Computed values

r2SCAN predicts that Fe2Se3 (iron(III) selenide) [R-3c] has a volumetric mass density of 7.155 g cm⁻³, an average distance from each atom to its closest neighbor of 2.371 Å, a lattice parameter a of 6.163 Å, a lattice parameter c of 14.76 Å and a ⟨dNN⟩ (Fe site, 6-fold coordination) of 2.379 Å.
HSE06 gives Ag2CuTaTe4 [P-42m] (at 1.5 GPa) a calculated band gap of 1.8 eV.
PBE0-1/3 gives Sn3Si2Ge [Imm2] (-1% biaxial strain in the (001) plane) a calculated lowest direct bandgap of 2.197 eV, a strain energy per atom of 2.066 meV per atom and a mean biaxial stress (tension positive) of -1.230 GPa.
PBEsol gives Ga3AlPSb3 [Cm] (-2% biaxial strain in the (010) plane) a volume per atom of 26 A^3/atom.
r2SCAN predicts that Li3AsSe3S [Cm] has a lowest zone-center optical phonon frequency (negative if imaginary) of 62.07 cm^-1.
HSE06+D3 predicts that TiAs2O6F2 [P-3] has a calculated lowest direct bandgap of 5.098 eV.
r2SCAN gives NbRu3 [I4/mmm] a ΔEf of -0.1 eV atom⁻¹.
HLE16 gives GaAlPAs [R3m] (-3% uniaxial strain along [0001], other dimensions held) a calculated lowest direct bandgap of 1.675 eV.
MACE-MPA-0 (machine-learned potential) gives Mg2SnGeO6 [R3] a ΔEf of -2.2 eV atom⁻¹.
HSE06 gives GdCuOSe [P4/nmm] (+1.5% uniaxial strain along [100]) a calculated band gap of 2.2 eV.
MACE-MPA-0+D3(BJ) (machine-learned potential) predicts that CsRbThPbS4 [P2/m] has a G_Hill of 19.78 GPa, a VRH Young's modulus of 50.28 GPa, a maximum zone-centre phonon frequency ω_max of the modelled cell of 278.5 cm^-1, a formation energy referenced to the P2/m phases of Rb2ThPbS4 and Cs2ThPbS4 of -7.349 meV per atom, a Poisson's ratio (Hill) of 0.271 and a longitudinal sound velocity vl (polycrystalline) of 3.439 km/s.
rev-vdW-DF2 predicts that Mn2Ge [P6_3/mmc] has a volume per atom of 13 A^3/atom.
HSE06 gives MgPt5P [P4/mmm] a ΔEf of -0.8 eV atom⁻¹.
optB86b-vdW predicts that scheelite strontium tungstate [I4_1/a] (-1.5% uniaxial strain along [110]) has a calculated lowest direct bandgap of 4.495 eV.
MACE-MPA-0 (machine-learned potential) gives YRhAu2 [I4/mmm] an elastic constant C44 of 61.34 GPa, a Poisson's ratio (Hill) of 0.333, a longitudinal sound velocity vl (polycrystalline) of 3.830 km/s, a polycrystalline transverse sound velocity of 1.917 km/s and a Debye temperature from elastic wave velocities of 241.0 K.
r2SCAN predicts that TiCo2Al [Fm-3m] (on the lattice of TiAg2Al) (remark: doubtful) has a density of electronic states g(E) within roughly 0.2 eV on either side of the Fermi level of 1.095 states/eV per atom, a mean Fermi speed of 2.461 10⁵ m/s, a spin polarization near EF of -42.92 % and a maximum spin magnetic moment on a single atom of 1.589 μ_B.
PBEsol gives Sc2TiSiC [P4/mmm] a K0 of 131 GPa.
WC gives CuPO4 [I-4] a volume per atom of 12 A^3/atom.
optB88-vdW predicts that ZrNb3C4 [Pmmm] (remark: doubtful: it includes the strain energy of another functional's geometry) has a ΔEf of -0.8 eV atom⁻¹.
PBEsol gives CuPt-ordered InGaP2 (+3% biaxial strain in the (10-10) plane) a calculated band gap of 0.3 eV. In the lab, unstrained InGaP2 (R3m) shows a band gap of 1.8 eV (spontaneously ordered sample, approximate value).
PET-OMat-S (machine-learned potential) predicts that Cu5Ga [Cmmm] (+2% biaxial strain in the (001) plane, other dimensions held) (remark: without LO-TO splitting) has a top zone-centre optical mode of 206 cm^-1.
TM predicts that FeTaF6 [Fm-3m] (+2% uniaxial strain along [001]) has a magnetic moment of 0.4 μB per atom.
HSE06 gives RuRh3Ga4 [P4/mmm] a volume per atom of 13 A^3/atom.
r2SCAN+D4 gives MgZnTe2 [P-4m2] (-2.25% biaxial strain in the (001) plane, other dimensions held) (remark: without LO-TO splitting) a top zone-centre optical mode of 324 cm^-1.
PBEsol predicts that Pb2Fe2OS2F2 [I4/mmm] (at 2 GPa) has a volume per atom of 15 A^3/atom.
PBEsol predicts that Zn4S3Te [P3m1] has a G_Hill of 30.60 GPa, a VRH Young's modulus of 79.85 GPa, an elastic constant C11 of 111.6 GPa, an elastic constant C12 of 49.68 GPa and an elastic constant C13 of 39.72 GPa.
PBEsol gives Rb2NaRhI2Br4 [C2/m] a Debye temperature from elastic wave velocities of 108.9 K.
AM05 predicts that ScZrGa [I4mm] has a ΔEf of -0.4 eV atom⁻¹.
HSE06 predicts that KTlSeS [Ima2] (+0.75% uniaxial strain along [010]) has a calculated lowest direct bandgap of 2.128 eV.
r2SCAN gives Sb6O8S [R-3] a Debye temperature from elastic wave velocities of 227.3 K.
G0W0+BSE gives Sc2AlF9 [P-3m1] a lowest direct exciton binding energy of 2.792 eV and an optical gap (lowest bright exciton) of 9.455 eV.
LC-ωPBE gives Ba2CaZn3O3S3 [R3] a calculated band gap of 8.7 eV.